1. Al(CH₃)Br(ads) → Al(CH₃)(ads) + Br(ads) on Al-terminated D023-ZrAl₃(110): rev-vdW-DF2 breaking Al-Br bond distance at the TS 3.05 Å, magnitude of the imaginary frequency at the transition state in the rigid-slab approximation 45 cm-1, Bader charge on the adsorbate in the transition state (net) -0.71 e, zero-point energy correction to the forward activation energy -0.01 eV